Calculated properties

We ran r2SCAN on rhombohedral Ca1 Ge3 (space group R-3m) and found that its formation energy from the elements is -0.22 eV per atom. We ran r2SCAN on cubic Co1 La4 Zn1 (space group F-43m) and found that its formation energy from the elements is -0.11 eV per atom. We ran r2SCAN on Ca5Ag2Cd (space group I4/mcm) and found that its formation energy from the elements is -0.29 eV per atom. When Na3Mn3GeO8 (space group C2/m) is calculated with r2SCAN+U, the formation energy from the elements is -2.02 eV per atom. We ran r2SCAN on orthorhombic Hg2 O7 V2 (space group Pnma) and found that its formation energy from the elements is -1.76 eV per atom. We ran r2SCAN on triclinic F5 I1 Rb2 (space group P-1) and found that its formation energy from the elements is -2.22 eV per atom. We ran r2SCAN on tetragonal Al11 Zr5 (space group P4mm) and found that its formation energy from the elements is -0.51 eV per atom. When monoclinic Ag6 Sn5 (space group C2/c) is calculated with r2SCAN, the formation energy from the elements is 0.09 eV per atom. When trigonal Hf1 Mn8 Ta3 (space group P3m1) is calculated with r2SCAN, the formation energy from the elements is -0.08 eV per atom. We ran r2SCAN on NbRuSn (space group P-62m) and found that its formation energy from the elements is -0.23 eV per atom. We ran r2SCAN on LaScCu2Sn2 (space group P-3m1) and found that its formation energy from the elements is -0.63 eV per atom. When monoclinic Au3 C3 Mo2 Ti4 (space group C2/c) is calculated with r2SCAN, the formation energy from the elements is -0.55 eV per atom. When tetragonal Ba2 Cu3 Ga1 Sn4 (space group P-4m2) is calculated with r2SCAN, the formation energy from the elements is -0.39 eV per atom. We ran r2SCAN on monoclinic O4 Pb1 Tc1 (space group P2_1/c) and found that its formation energy from the elements is -1.45 eV per atom. When orthorhombic Cu5 Mg1 Pd6 (space group Immm) is calculated with r2SCAN, the formation energy from the elements is -0.26 eV per atom. When cubic Au1 Mn1 Ni4 (space group F-43m) is calculated with r2SCAN, the formation energy from the elements is -0.06 eV per atom. We ran r2SCAN+rVV10 on orthorhombic O1 Pb1 (space group Pmn2_1) and found that its formation energy from the elements is -1.24 eV per atom. As measured, O1 Pb1 (β (yellow)) has a formation enthalpy of -51.94 kcal/mol, or -1.126 eV/atom (298 K). When monoclinic C15H7N3S2 (space group P2_1/m) is calculated with r2SCAN+rVV10, the formation energy from the elements is 0.22 eV per atom. When hexagonal B4 Cr1 Nb1 (space group P6/mmm) is calculated with r2SCAN, the formation energy from the elements is -0.57 eV per atom. We ran r2SCAN on Sr2RhAu3In4 (space group P-4m2) and found that its formation energy from the elements is -0.58 eV per atom. We ran r2SCAN on CaAg8Zn2 (space group C2/m) and found that its formation energy from the elements is -0.07 eV per atom. When orthorhombic F4 O1 Rb2 S1 (space group Cmcm) is calculated with r2SCAN, the formation energy from the elements is -2.26 eV per atom. When Rb2LiAgF6 (space group Fm-3m) is calculated with r2SCAN, the formation energy from the elements is -2.38 eV per atom. When hexagonal Bi2 Sc6 V1 (space group P-62m) is calculated with r2SCAN, the formation energy from the elements is -0.43 eV per atom.